DFT results

## Ag2Cu5 in No. 15
DFT (r2SCAN) results
average distance from the Ag site to its 12 nearest neighbors: 2.685 Å